DFT results

With ωB97M-V//r2SCAN+rVV10, we obtain for the reaction HfCp(NMe2)3 → Hf(C5H5)(NMe2)2* + NMe2* (HfCp(NMe2)3 = (cyclopentadienyl)tris(dimethylamido)hafnium) on amorphous Ta2O5 with 4.7 OH/nm² (A = 1.27 nm² per cell) (remark: r2SCAN+rVV10 missed its lab check on barriers; one patch of a glass that a learned potential made; the slab has a lower form) an E_TS − E_IS, with the adsorbed state as initial state (IS) of 0.37 eV and a transition-state energy relative to the separated reactants of -1.84 eV. With ωB97X-D3(BJ), we obtain for the complex of MoH(O)2Br with SiBr(CH3)3 formed when MoO2Br2 and SiH(CH3)3 exchange ligands in the gas phase (multiplicity = 1) a molar entropy at 298 K and 1 bar referenced to the isolated reactants of -155.6 J/(mol K) and a Hirshfeld charge of the first reactant fragment of -0.12 e. Calculations on the electron-attachment-induced fragmentation of vapor-phase GeF3Cl into GeF2Cl⁻ and neutral F with CCSD(T)//ωB97X-D3(BJ) (remark: not checked against measurements) yield a minimum energy thermochemically required for the reaction at 0 K of 1.56 eV. Calculations on amorphous NbN with one added W atom (initially placed in the largest voids and relaxed, averaged over sites) with DFT (r2SCAN) (remark: a learned potential made the glass) yield an electrons lost by W at its resting site (Bader analysis) of 1.07 e, an atoms-in-molecules (AIM) volume of W at its stable site of 13.9 Å3, a magnetic moment on W at its relaxed site of 0.0 μ_B and a d_NN of W at its relaxed site of 2.05 Å. With RPBE on rescaled r2SCAN geometries, we obtain for Al3Sc in Pm-3m (remark: not checked against measurements) a ballistic conductance per cross-sectional area of the bulk crystal for [110] transport at room temperature of 0.562 ×10¹⁵ S/m². With RPBE//rev-vdW-DF2, we obtain for the reaction Ru(CH2CHCHCH2)(CO)3(g) + 11/2 O2(g) → Ru(s) + 7 CO2(g) + 3 H2(g) (remark: this method missed its lab check, putting depositions too far uphill) an electronic energy change of the reaction, ΔE of -22.62 eV, a free energy change of the reaction at 200 °C, 1 bar of each gas of -24.63 eV, a free energy change of the reaction at 300 °C, 1 bar of each gas of -24.97 eV and a free energy change of the reaction at 400 °C, 1 bar of each gas of -25.33 eV. With B2GP-PLYP-D3(BJ)//ωB97X-D3(BJ), we obtain for gaseous CoCl(tmeda) (name: chloro(tetramethylethylenediamine)cobalt) (remark: not checked against measurements) a vertical ionization potential of 5.89 eV and an adiabatic ionization energy (AIE) of 5.70 eV. Calculations on O-deficient, Pb-doped monoclinic HfO2 (P21/c), 6.25% of cation sites holding Pb and 3.12% of O sites empty for charge neutrality (fully relaxed, single Hf30Pb2O62 SQS) with DFT-PBEsol (remark: not checked against measurements) yield a relative energy with respect to the ferroelectric Pca2_1 phase of -24.5 meV per formula unit. With r2SCAN+rVV10, we obtain for tetragonal-phase HfO2 with space group P42/nmc (unstrained) a cell volume divided by the number of cation sites of 32.95 Å3. With ωB97M-V/SMD//B3LYP-D4, we obtain for the oxidative attack of H2O2 in water on the Si–Si bond of SiH(OH)-Si at a (100)-type edge of the hydrogen-terminated Si10 cage model of silicon (stepwise oxidative pathway, 1 M etchant, 3 added explicit waters) (remark: this method missed its lab check) a largest free energy barrier at 25 °C measured from the reactants or any preceding minimum of 84.6 kJ mol⁻¹, a per-bond log10 TST rate (rate in s⁻¹) for 1 M etchant at T = 25 °C of -2.0 and a log10 of the dilute-limit bimolecular TST rate constant per bond in M⁻¹ s⁻¹ at 25 °C of -2.0. Calculations on the reaction SiBrCl2* → SiCl2* + Br* on Si-terminated Mo3Si(110) with harmonic transition-state theory on rev-vdW-DF2 (remark: this method missed its lab check on barriers) yield a log10(k_f/s⁻¹) at 200 °C of 10.7, a log10(k_f/s⁻¹) at 300 °C of 11.0, a log10(k_f/s⁻¹) at 400 °C of 11.3 and a log10 of the reverse rate coefficient in s⁻¹ per surface site at 300 °C, for unit coverages of the reacting species of 11.1. With binary-encounter-Bethe (BEB) theory on Hartree-Fock orbitals with an ωB97M-V threshold, we obtain for gaseous TiI (name: titanium monoiodide) (remark: not checked against measurements; Hartree-Fock's electronic state may differ from DFT's) a maximum total electron ionization cross section σ_max of 10.2 Å² and an electron impact energy at maximum σ_ion of 49 eV. Calculations on the (110) face of tungsten with one titanium atom incorporated substitutionally in its first atomic layer with rev-vdW-DF2 (remark: this method missed its lab check on pure metals) yield a formation energy of substitutional Ti on the W site (referenced to the elemental solids) of -1.04 eV and a solute segregation energy (zero at the corresponding site 4.4 Å deep, negative where this site is more stable) of -0.17 eV. With DFT (r2SCAN), we obtain for the Al adatom on the Al-terminated D0_22 Al3Nb(001) surface (non-reconstructed surface, lowest-γ termination) (remark: this method missed its lab check on pure metals' adatoms; this ideal face wouldn't be stable in equilibrium) a migration energy barrier of 0.72 eV and a migration barrier counted from the lowest metastable state on its path of 0.67 eV. Calculations on an O atom (bonded to 3 In and 1 Ga; 3.85 Å from the defect) at interstitial H (charge -1; as a hydroxyl; nearest metals Zn at 2.3 Å, Ga at 2.5 Å, In at 2.5 Å, Zn at 2.7 Å and Ga at 2.8 Å) in In-Ga-Zn oxide (amorphous, 4:1:1 metal atomic ratio) with DFT (r2SCAN) (remark: not checked against measurements; a learned potential made the glass; it may ionize in a larger cell; metals trap two of the electrons, and in HSE06 such forms are almost never as stable as charge +1; without the cell's charged background, about 0.2 eV higher per unit of positive charge; with the core hole its sign may differ) yield an initial-state oxygen 1s core-electron binding energy minus its mean value in the film without defects of 0.36 eV and an initial-state ΔBE(O 1s) vs. the same atom without the defect of -0.02 eV. Calculations on the reaction Bi (adatom) + Ge (top layer) → Bi (top layer) + Ge (adatom) (an adatom's exchange into the top layer) on clean germanium (001) surface with a 2×1 reconstruction (A = 2.56 nm² per surface cell) with HSE06-D3(BJ)//r2SCAN+rVV10 (remark: not checked against measurements) yield a reaction energy of -0.03 eV. With r2SCAN with spin–orbit coupling, we obtain for Ga2Sr in P6/mmm (r2SCAN-optimized geometry) a ballistic conductance per unit area across the (0001) plane of 0.221 ×10¹⁵ S/m², a ballistic conductance per unit area across the (10-10) plane of 0.396 ×10¹⁵ S/m², a ballistic conductance per unit area across the (11-20) plane of 0.393 ×10¹⁵ S/m² and a ballistic conductance per unit area across the (10-11) plane of 0.347 ×10¹⁵ S/m². With hybrid DFT (HSE06), we obtain for Mg substituting for Mo in free-standing monolayer 2H-MoS2 (remark: a charge is only barely stable) a highest stable charge state of 1 e and a most negative stable charge state of -2 e. With PBEsol ΔSCF on HSE06 geometries, we obtain for a Si atom (bonded to 4 O at 1.59 to 1.69 Å; 5.5 Å from the defect's centre; 1.2 Å into the amorphous SiO2 from the interface) at interstitial H (charge +1; 0.4 Å into the amorphous SiO2 from the interface) in a stack of m-HfO2(001)/a-SiO2 heterostructure (remark: atoms' shifts narrowly missed their lab check; one small model of the interface; the frozen core made Si's shifts 12% too large in test molecules) an E_B − ⟨E_B⟩ for Si 2p (average taken inside the amorphous SiO2 without the defect) of 0.01 eV, a Si 2p ΔBE (initial-state part, ref. mean BE inside a-SiO2 without the defect) of 0.42 eV and a total minus initial-state Si 2p BE shift, both measured from the mean line inside the amorphous SiO2 with the defect absent of -0.41 eV. With ωB97X-D3(BJ), we obtain for gaseous Pt(O2CH)2⁺ (doublet, cation of: bis(formato)platinum) a ZPVE of 1.322 eV. With r2SCAN+rVV10, we obtain for one Zr atom on free-standing graphene with a Stone-Wales defect (at the transition state for passing through) (remark: the atom heals the defect; the spin state depends on the k-mesh) a local magnetic moment on the Zr atom from Hirshfeld partitioning of 0.00 μ_B and a total spin moment of the cell of 1.03 μ_B. Calculations on SiF2* → SiF* + F* on the Si-terminated TaSi2(10-12) surface with RPBE//rev-vdW-DF2 (remark: the surface itself rearranges) yield an activation energy from the adsorbed reactant of 0.63 eV and a TS energy vs. gas-phase reactant of -0.69 eV. Calculations on the Σ3 [1-10] asymmetric tilt grain boundary joining the (22-1) and (001) planes in rocksalt ZrN with DFT (r2SCAN) (remark: not checked against measurements) yield an ideal work of cleavage of the bulk crystal on the GB planes of 4.17 J m⁻². Calculations on gaseous MgCl(OSiMe3) (name: chloro(trimethylsiloxo)magnesium) with B2GP-PLYP-D3(BJ)//ωB97X-D3(BJ) (remark: not checked against measurements) yield a vertical ionization potential of 9.82 eV, an adiabatic ionization energy (AIE) of 8.93 eV, an electron affinity (vertical) of 0.32 eV, an adiabatic electron affinity of 0.87 eV and a vertical detachment energy (VDE) of the anion of 1.80 eV. Calculations on the gas-phase dissociative electron attachment e⁻ + GeMe(NH2)2 → GeMe(NH2) + NH2⁻ with CCSD(T)//ωB97X-D3(BJ) (remark: not checked against measurements) yield a minimum energy thermochemically required for the reaction at 0 K of 1.15 eV. With DLPNO-CCSD(T)/CBS//B3LYP-D4 plus ωB97M-V/SMD solvation, we obtain for the aqueous cleavage of the Si-O bond of Si(OH)3-OSiH3 (a cluster model of SiO2) by H3PO4 (3 further explicit waters, etchant at 1 mol/L, associative path) (remark: this method missed its lab check; the change with temperature is unreliable) a per-bond log10 TST rate (rate in s⁻¹) for 1 M etchant at T = 80 °C of -0.4 and a per-bond log10 TST rate (rate in s⁻¹) for 1 M etchant at T = 160 °C of -0.1. Calculations on the reactant complex of the gas-phase oxidative addition Rh(C2H4)(acac) + SiH2Cl2 → Rh(SiH2Cl)(C2H4)(acac)Cl (singlet; acac: acetylacetonate) with ωB97M-V//ωB97X-D3(BJ) (remark: not checked against measurements) yield a H_rel (298 K, separated reactants as zero) of -171.6 kJ mol⁻¹. With r2SCAN + Boltzmann transport with a constant mean free path, we obtain for AsHgK in P6_3/mmc (r2SCAN-optimized geometry) (remark: this method missed its lab check; without dispersion, so weakly bound layers or chains may lie too far apart; its Fermi surface is small, so slight doping could change this greatly; it has a gap, or nearly one, in some functional, so may be no metal; the mean Hall coefficient's sign depends on the scattering that is assumed; may not be converged; the bands' parts of the mean Hall coefficient nearly cancel, so unequal scattering could change even its sign; so anisotropic that a polycrystal's value can lie far from the mean) an ordinary Hall effect (OHE) coefficient in a weak a-axis magnetic field at 295 K (negative for electrons) of 511 ×10⁻¹⁰ m³/C, an ordinary part of the weak-field Hall coefficient at 295 K for H//c (R_H < 0 if electron-like) of -513 ×10⁻¹⁰ m³/C and a direction-averaged ordinary low-field Hall coefficient R_H at 295 K (negative for electrons) of 170 ×10⁻¹⁰ m³/C. With harmonic transition-state theory on optB88-vdW//rev-vdW-DF2, we obtain for the reaction H2* → 2 H* on N-terminated ε-TaN(10-11) (remark: the same calculation in rev-vdW-DF2 missed its lab check on barriers; it probably has a faster way to split; no saddle, as the path falls straight to the products; a reactant or product has no intact minimum) a log10 of the reverse rate coefficient in s⁻¹ per surface site at 300 °C, for unit coverages of the reacting species of 2.2. Calculations on an isolated pair of neutral Ru and Rh atoms (lowest electronic state found, relative to the separate atoms) with scalar-relativistic LDA (remark: not checked against measurements) yield a V(r = 0.3 Å) of 11537.5 eV, a V(r = 0.35 Å) of 7929.2 eV, a V(r = 0.4 Å) of 5451.6 eV, a V(r = 0.45 Å) of 3859.2 eV, a V(r = 0.5 Å) of 2826.3 eV and a V(r = 0.6 Å) of 1609.6 eV. With PBEsol on r2SCAN geometries, we obtain for the coherent twin boundary on (111) in Cu3Au in Pm-3m (under 3% compressive strain along the plane's normal, counting the work against that constant stress) (remark: not checked against measurements) a fault energy per unit area of 45.3 mJ/m². Calculations on O in place of one Ni atom in the top plane of the ferromagnetic Ni(100) surface (off-site relaxation of O) with r2SCAN+rVV10 on rescaled rev-vdW-DF2 geometries (remark: the same calculation in rev-vdW-DF2 missed its lab check on pure metals) yield a reaction energy for replacing one Ni with O, consuming H2O(g) and forming H2(g) and ferromagnetic Ni(s) of -0.08 eV and a solute segregation energy (zero at the corresponding site 5.2 Å deep, negative where this site is more stable) of -3.08 eV.